| formula | space group | system | functional | remark | result | expt. |
|---|---|---|---|---|---|---|
| Li2TaNbO6 | R-3 | (11-20) surface, 7.7 Å film | AM05 | doubtful: it includes the strain energy of another functional's geometry | specific surface energy 1.2 J/m^2 | - |
| SnSSe | P3m1 | sheet, 2 layers | DFT (LDA) | - | energy of cleavage 0.2 J/m^2 | - |
| aluminum vanadium selenide (AlVSe4) | P2/m | 2D sheet, 1 ML | optB86b-vdW | - | magnetic moment 0.0 μB per atom | - |
| lithium silver palladium hydride (LiAgPdH2) | Cmcm | - | TPSS | - | electronic DOS in a window of about ±0.4 eV centered on the Fermi energy 0.113 states/eV per atom | - |
| Li1 O6 Sb1 Zn3 | R-3c | - | DFT (PBEsol) | - | unit cell dimension a 9.137 angstrom; unit-cell parameter c 10.62 angstrom | - |
| titanium aluminum nitride (Ti2AlN) | P63/mmc | - | DFT (PBE) | - | electronic DOS in a window of about ±0.4 eV centered on the Fermi energy 0.443 states/eV per atom | - |
| C2 Hf1 Si1 | P3m1 | - | HSE06@PBE | - | computed electronic band gap 2.0 eV | - |
| zirconium tin sulfide (ZrSnS4) | Imma | (110) surface plane, 7.7 Å slab | optB88-vdW | - | electron affinity (EA) 5.5 eV | - |
| C1 Si1 | P63/mmc | (10-10) surface plane, 5.0 Å slab | r2SCAN+rVV10 | - | valence band maximum below the vacuum level 6.0 eV | C1 Si1 (cubic, F-43m): ionisation energy 7 eV (photoemission threshold) |
| gallium aluminum arsenide (Ga5AlAs6) | P3m1 | Ti replacing Ga (site 1 of 5), 1/15 substitution | DFT (PBE) | - | unit cell dimension a 4.074 angstrom; unit-cell parameter c 20.12 angstrom; doped-site bond distance d_avg, averaged over the 4 nearest neighbours 2.509 angstrom; change in cell volume per atom 0.904 % | - |
| NiTi | - | (010) film, about 10 Å thick | rev-vdW-DF2 | - | electronic DOS in a window of about ±0.2 eV centered on the Fermi energy 1.027 states/eV per atom | - |
| FeB-type YPt | Pnma | (100) surface, 10.4 Å film | DFT (r2SCAN) | - | electronic DOS in a window of about ±0.2 eV centered on the Fermi energy 0.627 states/eV per atom | - |
| Hf2 S3 Se3 Zr1 | Cm | - | PET-OMAD-S+D3(BJ) (machine-learned potential) | without LO-TO splitting | highest Γ-point phonon frequency 316 cm⁻¹ | - |
| cobalt nickel silicide (CoNi2Si6) | P-3m1 | neutral Si-on-Ni antisite defect, 36-atom supercell | DFT (PBE) | - | electronic DOS in a window of about ±0.4 eV centered on the Fermi energy 0.260 states/eV per atom | - |
| NbS | P-3m1 | - | DFT (r2SCAN) | - | unit cell dimension a 3.296 angstrom; unit-cell parameter c 6.626 angstrom | - |
| europium aluminum silicide (EuAl2Si2) | P-3m1 | (11-20) surface plane, 4.2 Å slab | DFT (PBE) | - | specific surface energy 0.9 J/m^2 | - |
| half-Heusler NiMnSb | F-43m | (110) surface plane, 6.2 Å slab | PET-OMat-S (machine-learned potential) | - | specific surface energy 1.2 J/m^2 | - |
| indium gallium arsenide (InGa2As3) | P3m1 | neutral Cu interstitial, 24-atom supercell, referenced to the pure elements | PET-OMAD-S+D3(BJ) (machine-learned potential) | - | E_f 1.2 eV | - |
| scandium gallium aluminum nitride (ScGa2Al3N6) | Cm | - | DFT (PBEsol) | - | average volume per atom 11 A^3/atom | - |
| aluminum sulfide (Al2S3) | R-3c | (10-11) surface plane, 7.5 Å slab | HSEsol | - | valence band maximum below the vacuum level 7.5 eV | - |
| TiSi | Cmmm | - | r2SCAN+rVV10 | - | electronic DOS in a window of about ±0.2 eV centered on the Fermi energy 0.542 states/eV per atom; average vF 4.804 10⁵ m/s | - |
| Ga2 N1 P1 | Pmn21 | (100) surface plane, 7.0 Å slab | DFT (PBEsol) | - | mean nearest-neighbor separation 1.995 angstrom; slab thickness between the outermost nuclei 6.306 angstrom; smallest interatomic separation 1.855 angstrom | - |
| SiGe | C2/c | (100) surface, 9.6 Å film, hydrogen-capped | DFT (PBEsol) | - | centre-to-centre vertical distance between the film's highest and lowest atoms other than hydrogen 7.157 angstrom; closest contact distance among atoms other than hydrogen 2.347 angstrom | - |
| Ge5 S1 Te4 | Cm | - | DFT (LDA) | - | unit cell dimension a 7.204 angstrom; b-axis lattice constant 4.058 angstrom; unit-cell parameter c 16.57 angstrom; volumetric mass density 6.263 g cm⁻³; mean nearest-neighbor separation 2.703 angstrom; lattice parameter β (conventional cell) 97.50 degrees | - |